Within PBE0-D3(BJ)/SMD//B3LYP-D4, aqueous-phase oxidative attack of H2O2 on the Ge–Ge bond of a GeH2(GeH3)-GeH3 cluster representing germanium (no further explicit waters, etchant at 1 mol/L, one-step oxidation) (remark: this method missed its lab check; the change with temperature is unreliable; a closed shell was kept, though an open one is lower; B3LYP-D4 and ωB97M-V disagree, so the saddle may be misplaced; ωB97M-V's barriers for Ge and SiGe are far above those from measured etch rates) is found to have a log10 of the Eyring rate constant per bond (s⁻¹) at 80 °C and 1 M etchant of -11.5. Within r2SCAN, an ordered substitutional alloy with S occupying 1/16 of the Ge sites in Ge in Fd-3m, #227 (neutral Ge15S cell of symmetry F-43m, in shear on (111) along [11-2], other stresses relaxed) is found to have an E_strain at shear strain γ = 1.4% of 0.4 meV/atom, an E_strain at shear strain γ = 3.5% of 2.5 meV/atom, an E_strain at shear strain γ = 7% of 9.4 meV/atom, an E_strain at shear strain γ = 10.5% of 19.7 meV/atom, an E_strain at shear strain γ = 14% of 32.8 meV/atom and an E_strain at shear strain γ = 17.5% of 48.6 meV/atom. Within rev-vdW-DF2, CHNH adsorbed on Al/Cu-terminated θ-CuAl2(101) is found to have a net Bader charge of the adsorbate of -1.20 e, a ΔΦ upon adsorption (1 adsorbate per 1.41 nm²) of -0.38 eV and a highest harmonic wavenumber of the adsorbate of 3340 1/cm. Within ωB97M-V/SMD//B3LYP-D4, the aqueous cleavage of the Si-Sn bond of SiH2(OH)-SnH3 (a cluster model of SiGeSn) by F⁻ (3 further explicit waters, etchant at 1 mol/L, associative path) (remark: this method missed its lab check; no saddle was found, so a constrained structure stands in for it) is found to have a Gibbs free energy of the first transition state (Si-F bond formation) relative to the separated reactants at 25 °C of 35.0 kJ mol⁻¹. Within r2SCAN+rVV10, one adsorbed Au atom on a (110)-oriented Mo substrate compressed by 1.5% along both in-plane directions (remark: this method missed its lab check on metal adatoms) is found to have an adsorption energy relative to the free atom (negative = bound) of -4.139 eV. Within r2SCAN, a Zn atom (bonded to 4 O; 2.63 Å from the defect) at interstitial H (charge +1; as a hydroxyl; nearest metals Zn at 2.4 Å, Zn at 2.5 Å, Zn at 2.5 Å, Zn at 2.6 Å and Zn at 2.6 Å) in amorphous Ga-Zn-O with Ga:Zn = 1:5 (remark: such values missed their lab check; a learned potential made the glass) is found to have a ⁶⁷Zn quadrupole coupling constant (C_Q) of 17.5 MHz and a η (EFG) of 0.50. Within HSE06 on r2SCAN geometries, a Ga atom (bonded to 4 O; to 5 O without the defect; 3.06 Å from the defect) at an O vacancy (charge +2; the missing O was bonded to 1 In and 2 Ga; nearest metals Ga at 2.1 Å, Ga at 2.3 Å, In at 2.4 Å, Ga at 3.1 Å and Ga at 3.2 Å) in amorphous In-Ga-O with In:Ga = 1:5 (remark: such values missed their lab check; a learned potential made the glass; includes a lasting rearrangement of the glass) is found to have a ⁷¹Ga NMR quadrupolar coupling parameter C_Q of 16.5 MHz. Within optB88-vdW//rev-vdW-DF2, the reaction SiH3Br* → SiH2Br* + H* on Sc/Si-terminated ScSi(010) (axes c < a < b) (remark: not checked against measurements; a bond is so stretched that an adsorbate may be little more than its pieces) is found to have a ΔEr (each adsorbed species calculated separately) of -0.68 eV. An ordered monolayer of the carboxylic acid C3H6O2 (R-COOH → RCOO* + ½ H2, R = ethyl) on clean RuAl(110) (3.19 molecules per nm², 2 per cell) was studied in optB88-vdW on rev-vdW-DF2 geometries (remark: not checked against measurements; r2SCAN+rVV10's magnetism here may be an artefact; noisy by about 0.05 eV), where its bare-substrate work function equals 4.92 eV. An O atom (bonded to 2 In and 1 Zn; to 2 In, 1 Ga and 1 Zn without the defect; 3.11 Å from the defect) at interstitial H (charge -1; as H on metal; nearest metals Ga at 1.6 Å, Ga at 1.9 Å, Zn at 3.1 Å, In at 3.1 Å and Ga at 3.4 Å) in a-InGaZnO (In:Ga:Zn = 2:1:2) was studied in r2SCAN (remark: such values missed their lab check; a learned potential made the glass; usually not the lowest form at this charge; includes a lasting rearrangement of the glass), where its C_Q(¹⁷O) equals 4.72 MHz and its η (EFG) equals 0.40. aqueous-phase Si–Cl bond breaking induced by the OH⁻ ion in Si(SiH3)3–Cl (model cluster for halogen-etched silicon) (no further explicit waters, etchant at 1 mol/L, direct path with no adduct) was studied in DLPNO-CCSD(T)/CBS//B3LYP-D4 plus ωB97M-V/SMD solvation (remark: this method missed its lab check; rough, as its top isn't a saddle; with so few waters the barrier may be far off), where its ΔG‡(25 °C, largest rise from reactants or any earlier minimum) equals 23.3 kJ mol⁻¹ and its log10 of the Eyring rate constant per bond (s⁻¹) at 25 °C and 1 M etchant equals 8.7. A Mo atom (bonded to O and 4 Cl, and to Si and Co of the surface) of intact adsorbed MoOCl4 on (111)-oriented CoSi2 with a bare surface ending in the atomic planes Si, Co, Si (coverage 0.91 per nm²) was studied in RPBE ΔSCF on r2SCAN+rVV10 geometries (remark: its lab check passed, but had no case like this; partly dissociated, with a bond stretched by over 18%; its calibration, in a metal, may not carry over; at best metastable, as a reacted form is lower; about the mean of a spin-split line; less sure for a transition metal in a compound), where its Mo 3d5/2 core-level binding energy relative to EF (calibrated against one experimental peak) equals 228.39 eV. gaseous W(PF3)4 (name: tetrakis(trifluorophosphine)tungsten) was studied in G0W0@ωB97X-D3(BJ)//ωB97X-D3(BJ) (remark: not checked against measurements), where its vertical ionization energy from occupied level 19 (counted from the HOMO, degenerate levels as one) equals 22.7 eV, its vertical ionization energy from occupied level 20 (counted from the HOMO, degenerate levels as one) equals 38.1 eV and its vertical ionization energy from occupied level 21 (counted from the HOMO, degenerate levels as one) equals 39.6 eV. the reactant complex of the gas-phase ligand exchange Hf(N(CH3)2)4 + SiCl4 → Hf(N(CH3)2)3Cl + SiCl3N(CH3)2 (singlet) was studied in PBE0-D3(BJ)//ωB97X-D3(BJ) (remark: not checked against measurements), where its ΔH(298 K) relative to separated reactants equals -51.9 kJ mol⁻¹. Within r2SCAN-D4/SMD//B3LYP-D4, the wet-etch step in which aqueous F⁻ breaks the Y-O bond of the Y2O3 cluster model Y(OH)2(H2O)-OY(OH)2(H2O) (3 further explicit waters, etchant at 1 mol/L, a path on which the metal first binds the new group) (remark: this method missed its lab check; includes the metal's uptake of water; the metal may hold too few waters; forms with a further bridge, which can be much lower, were left out) is found to have a Gibbs free energy of the first transition state (Y-F bond formation) relative to the separated reactants at 25 °C of -34.0 kJ mol⁻¹ and a Gibbs free energy of the product complex relative to the separated reactants at 25 °C of -50.3 kJ mol⁻¹. Ti-site Ni in anatase TiO2 (charge -1, spin 1/2, about D2d symmetry, nucleus: Ti with 6 O at 1.93 to 2.03 Å, 2.99 Å from the atom with the most spin, mean of 4 alike) was studied in r2SCAN on HSE06 geometries, where its spin-up minus spin-down electron count in the atom's Voronoi cell equals 0.003 electrons.